Ti₃SnO₈ (space group P2)
functional: HSE06
computed minimum direct band gap: 4.17 eV

BaAgAs (space group P6₃/mmc)
functional: r²SCAN
net magnetization: 0.00 Bohr magnetons per atom

YAlCO (space group P6₃mc)
functional: r²SCAN
net magnetization: 0.00 Bohr magnetons per atom

Y₃Co₄ (space group Immm), double counting: fixed, kelvin: 600
functional: r2SCAN+DMFT at 600 K with a fixed double counting
magnetic-ion share of the DMFT DOS at the gap edge where that share is smaller (0 if gapless or if a wide band sets the gap): 0.00 %

V3SiN (space group Cmcm)
functional: r²SCAN
ΔH_f: -0.90 eV/atom

ScWO₄ (space group Cmmm)
functional: r2SCAN+U
shear modulus of elasticity: 102 GPa
tensile modulus: 264 GPa

Ag3Ni4ScO12 (space group Im-3), (110) surface
functional: r²SCAN
surface energy γ: 1.15 J/m²

SiICl₂ (space group C2/m)
functional: rev-vdW-DF2
mass density: 2.73 g cm⁻³
E_compound − E_competing phases: 37 meV/atom

AgAsO2 (space group P21)
functional: r²SCAN
mass density: 6.03 g cm⁻³
E_compound − E_competing phases: 71 meV/atom
cohesive energy: 3.72 eV/atom

Ba2AlSbS5 (space group Pnma), (011) surface
functional: r2SCAN+rVV10
surface energy γ: 0.38 J/m²

KMgCl3 (space group Pm-3m)
functional: HSE06
computed minimum direct band gap: 6.39 eV

Ni6Pt5 (space group P1), (12-2) surface
functional: r²SCAN
surface energy γ: 1.78 J/m²

Sr₂CaAsN (space group Imma)
functional: r2SCAN+rVV10
ΔH_f: -1.19 eV/atom

Li₂CaSiO₄ (space group I4̄2m)
functional: G0W0 from r2SCAN
computed lowest direct G₀W₀ quasiparticle gap including SOC: 9.12 eV
lowest direct bandgap relative to the fundamental bandgap (one-shot GW with spin-orbit interaction): 0.48 eV

Nd3Bi7 (space group Immm), (132) surface
functional: r2SCAN+rVV10
remark: perhaps lowered by a distortion
surface energy γ: 0.74 J/m²

RhPt₅ (space group P4/mmm)
functional: r²SCAN
B_0: 262 GPa